Simulation summary

Task: estimate the PBEsol result for a (010)-oriented surface of CoPdAu2Sn4 (C2/m) (6.2 Å thick film).
Answer: calculated electronic band gap 0.00 eV

Q: What does BEEF-vdW give for the (100) surface of InPO4 (I-4) (5.2 Å film)?
A: The EA is 5.33 eV.

Task: estimate the HSE06 result for a neutral vacant Te site (VTe) in Hg2STe (I-42d) (32-atom simulation cell, with respect to the elemental phases) (remark: doubtful: it includes the strain energy of another functional's geometry).
Answer: E_f 1.17 eV

Q: What does HSE06 give for Zn5S4Te (I-4)?
A: The a-axis lattice constant is 8.796 Å, the cell parameter along the c axis is 5.569 Å, the mass density is 4.492 g/cm3, the avg. NN distance r_NN is 2.380 Å and the minimum nearest-neighbour distance is 2.353 Å.

Task: estimate the HSE06 result for a (11-20)-oriented surface of Mg2CdZnSe4 (P3m1) (6.3 Å thick film).
Answer: avg. NN distance r_NN 2.492 Å, separation of the film's two opposite outermost atomic planes 4.638 Å and minimum nearest-neighbour distance 2.390 Å

Task: estimate the HSE03 result for a two-dimensional crystal of BiSb2GaTe6 (Cm) (N = 3 layers).
Answer: calculated E_g^dir 0.669 eV

Task: estimate the r²SCAN+SOC result for Hf3B2Bi (P63/mmc) (remark: doubtful).
Answer: DOS within ~0.4 eV of E_F 0.366 states/eV per atom

Q: What does TASK give for a (010)-oriented surface of CsRbIn2O2 (Cm) (7.1 Å thick film) (remark: doubtful: the cells may differ in a second way, such as a distortion that only some of them made, so their differences needn't come from the stated change)?
A: The calculated E_g^dir is 2.164 eV.

Q: What does SCAN+rVV10 give for an As atom occupying a Se lattice site (AsSe) in Bi2S2Se (Immm) (doped with 20% arsenic)?
A: The total spin moment per cell is 0.998 μ_B and the largest local magnetic moment (spin contribution) is 0.355 μ_B.

Q: What does PET-MAD-S 1.6 (machine-learned potential) give for the (001) surface of BaAuGa2 (Cmcm) (14.4 Å film)?
A: The E_surf is 0.69 J/m².

Task: estimate the r2SCAN result for Ni3Sn (P63/mmc).
Answer: a-axis lattice constant 5.245 Å, cell parameter along the c axis 4.208 Å, mass density 9.765 g/cm3, avg. NN distance r_NN 2.538 Å and minimum nearest-neighbour distance 2.509 Å
Experimentally, Ni3Sn (P63/mmc) has a = 5.296 Å (Mg3Cd type, LT, annealed at 700 °C, in Ni-P-Sn multiphase sample, XRD).

Q: What does OFR2 give for a neutral vacant Mg site (VMg) in Mg2RuPt9 (P4/mmm) (24-atom supercell)?
A: The DOS within ~0.4 eV of E_F is 1.027 states/eV per atom.

Q: What does optB88-vdW give for an Ir atom occupying a Sb lattice site (IrSb) (site 1 of 2) in weberite Ca2Sb2O7 (1/8 substitution)?
A: The total spin moment per cell is 2 μ_B and the largest local magnetic moment (spin contribution) is 1.120 μ_B.

Q: What does r2SCAN give for Co4Al2Si3Ge (Cm)?
A: The ΔE_f is -0.40 eV/atom.

Task: estimate the GFN1-xTB (tight binding) result for Ga2Al2As3Sb (Cm).
Answer: V/N 23.9 Å³ per atom

Q: What does PBEsol give for β-YF3-type YbF3 (remark: doubtful)?
A: The calculated electronic band gap is 0.00 eV.

Q: What does r2SCAN give for a Ta atom occupying a Nb lattice site (TaNb) in NbRu2Ni (P4/mmm) (1/8 substitution)?
A: The DOS within ~0.4 eV of E_F is 0.778 states/eV per atom.

Task: estimate the HSE06 result for a (100)-oriented surface of YCuBC (P4/nmm) (5.3 Å thick film) (remark: doubtful: it includes the strain energy of another functional's geometry).
Answer: E_surf 2.02 J/m²

Q: What does HSE06 give for a vanadium atom occupying a Ta lattice site in Ta2RhAl3 (P63/mmc) (1/12 substitution)?
A: The DOS within ~0.4 eV of E_F is 0.469 states/eV per atom.

Task: estimate the r2SCAN result for a Ti atom occupying a Hf lattice site (TiHf) in HfFe4Ge6 (I-42m) (1/4 substitution).
Answer: calculated widest gap in the density of states around E_F 0.342 eV and calculated energy of the lowest unoccupied state relative to the highest occupied state 0.342 eV

Task: estimate the r²SCAN+rVV10 result for a two-dimensional crystal of Mo2STe3 (Pmn21) (1L).
Answer: energy of cleavage 0.35 J/m²

Q: What does vdW-DF2 give for HfTiSe2Te2 (P3m1)?
A: The DOS within ~0.4 eV of E_F is 0.430 states/eV per atom.

Task: estimate the PET-OMat-S (machine-learned potential) result for Sc5SiTe4 (I4/m).
Answer: C44 21.62 GPa, Hill-averaged Poisson ratio 0.281, aggregate compressional wave velocity V_P 4.415 km/s, polycrystalline transverse sound velocity 2.437 km/s and Debye temperature derived from elastic moduli 277.2 K

Q: What does PBEsol give for a (110)-oriented surface of VWMoRu (F-43m) (6.5 Å thick film)?
A: The E_vac − E_F is 4.81 eV.